Calculated properties

At the r2SCAN+rVV10 level, the band of the bend of SiH bonded to Ge and two Si (2 modes per cell) at the reacting site after the step H* + H* → H2(g) (with one atom from each of two neighbouring top atoms that aren't dimerised (SiH-H and GeH-H); each site atom also has an outer H) on Si(001)-(2×1):H surface (slab model with a cell area of 2.4 nm²) (remark: the product may have lower forms) shows a harmonic wavenumber (intensity-weighted mean) of 620 cm-1 and a harmonic wavenumber with D in place of H of 460 cm-1.